We ran r²SCAN+rVV10 on SiTeS [P21/c] and found that its hole density of states mass is 4.7 m_e, its effective density of valence states at 300 K is 2.6e+20 per cm³ and its distance to the next valence band is 0.00 eV.
When AgHgBr₂Cl [P2₁/m, monoclinic] is calculated with r²SCAN+rVV10, the hole density of states mass is 2.6 m_e, the effective density of valence states at 300 K is 1e+20 per cm³ and the distance to the next valence band is 0.17 eV.
We ran r²SCAN+U+rVV10 on CaVBr₄ [C2/m, monoclinic] and found that its hole density of states mass is 5.2 m_e, its effective density of valence states at 300 K is 2.9e+20 per cm³ and its distance to the next valence band of its spin is 0.16 eV.
When BaZrBr₆ [C2/m, monoclinic] is calculated with r²SCAN+rVV10, the hole density of states mass is 3.1 m_e, the effective density of valence states at 300 K is 1.3e+20 per cm³ and the distance to the next valence band is 0.06 eV.
When As2P [C2/m] is calculated with r²SCAN+rVV10, the hole density of states mass is 1.2 m_e, the effective density of valence states at 300 K is 3.5e+19 per cm³ and the distance to the next valence band is 0.23 eV.
We ran r²SCAN+rVV10 on Na₂Se·5H₂O [Cmcm, orthorhombic] and found that its hole density of states mass is 12 m_e, its effective density of valence states at 300 K is 9.8e+20 per cm³ and its distance to the next valence band is 0.00 eV.
We ran r²SCAN+rVV10 on AuBO₃ [P2₁/c, monoclinic] and found that its hole density of states mass is 9.5 m_e, its effective density of valence states at 300 K is 7.4e+20 per cm³ and its distance to the next valence band is 0.00 eV.
When phosphorus trioxide [P2₁, monoclinic] is calculated with r²SCAN+rVV10, the hole density of states mass is 1.2 m_e, the effective density of valence states at 300 K is 3.1e+19 per cm³ and the distance to the next valence band is 0.48 eV.
When HgAu₂Se₂ [C2/m, monoclinic] is calculated with r²SCAN+rVV10, the hole density of states mass is 0.83 m_e, the effective density of valence states at 300 K is 1.9e+19 per cm³ and the distance to the next valence band is 0.72 eV.
When C10H10AgF6N4PS [P21212] is calculated with r²SCAN+rVV10, the hole density of states mass is 8.9 m_e, the effective density of valence states at 300 K is 6.6e+20 per cm³ and the distance to the next valence band is 0.00 eV.
When C₆H₁₀N₈O₁₂Sr [C2/c, monoclinic] is calculated with r²SCAN+rVV10, the hole density of states mass is 7.2 m_e, the effective density of valence states at 300 K is 4.9e+20 per cm³ and the distance to the next valence band is 0.00 eV.
We ran r²SCAN+rVV10 on BiInSn₂Se₅ [Cmc2₁, orthorhombic] and found that its hole density of states mass is 2.8 m_e, its effective density of valence states at 300 K is 1.2e+20 per cm³ and its distance to the next valence band is 0.00 eV.
We ran r²SCAN+rVV10 on YPSe₂S₂ [P-1, triclinic] and found that its hole density of states mass is 5.7 m_e, its effective density of valence states at 300 K is 3.4e+20 per cm³ and its distance to the next valence band is 0.10 eV.
We ran r²SCAN+rVV10 on Ga(HF2)F2 [C2/c] and found that its hole density of states mass is 16 m_e, its effective density of valence states at 300 K is 1.6e+21 per cm³ and its distance to the next valence band is 0.00 eV.
We ran r²SCAN+rVV10 on AgCuBr₆ [P-1, triclinic] and found that its hole density of states mass is 3.2 m_e, its effective density of valence states at 300 K is 1.5e+20 per cm³ and its distance to the next valence band of its spin is 0.10 eV.
We ran r²SCAN+rVV10 on Sc(OH)2Cl [P21/m] and found that its hole density of states mass is 2.6 m_e, its effective density of valence states at 300 K is 1e+20 per cm³ and its distance to the next valence band is 0.04 eV.